Computed values

## Nb (space group Im-3m), H-O pair (interstitial H and interstitial O), 108-site supercell, 4.08 Å apart, sharing 1 host neighbour, H beside 4 Nb, O beside 6 Nb
RPBE on rescaled r²SCAN geometries results
remark: not checked against measurements
E_b (positive if bound): 0.053 eV

## hexagonal titanium aluminum carbide Ti2AlC (space group No. 194), P at a vacancy trap on the Al sublattice, P coordination: 6 Ti + 6 Al, vacancy E_f included, P ref.: PH3 with H2 evolved, Al ref.: pure element
r²SCAN+rVV10 on rescaled r²SCAN geometries results
remark: not checked against measurements
solution energy E_sol excluding zero-point energy: -0.95 eV
solution energy with zero-point vibrational energy (ZPVE) evaluated at the r2SCAN level: -1.16 eV